First-principles data

- In5PdRh4 (P4/mmm): DFT-r2SCAN nearest neighbours (Rh–In) 2.77 Å, nearest neighbours (Pd–In) 2.83 Å
- BiCr2O8Tl (P-3): DFT-r2SCAN calculated band gap 2.23 eV
- IrRhSe6 (P-1): DFT-r2SCAN reflectance (450 nm) 47 %, reflectance (550 nm) 48 %, reflectance (633 nm) 49 %, reflectance (650 nm) 49 %
- FeTaTe4 (Pmn21): r2SCAN+rVV10 energy of formation -0.25 eV/atom